First-principles data

We ran r2SCAN on NaLuS2 (sodium lutetium sulfide) (R-3m) (ε_biax = -3% in the (0001) plane) and found that its wavenumber of the lowest-lying optical phonon at the Brillouin zone centre (negative if imaginary) is 129.1 cm⁻¹, its mean high-frequency relative permittivity is 4.966, its mean long-wavelength refractive index is 2.229 and its birefringence (n_e − n_o) is -0.282. We ran SevenNet-0 (machine-learned potential) on In4NPAs2 (R3m) (uniaxial [1-100] strain of -2%) and found that its wavenumber of the lowest-lying optical phonon at the Brillouin zone centre (negative if imaginary) is 23.27 cm⁻¹. When Ag2CaGe2 (I4/mmm) is calculated with PBEsol, the wavenumber of the lowest-lying optical phonon at the Brillouin zone centre (negative if imaginary) is 65.78 cm⁻¹. We ran HSE06 on Pd2SrSiSb (I4mm) and found that its wavenumber of the lowest-lying optical phonon at the Brillouin zone centre (negative if imaginary) is 44.38 cm⁻¹.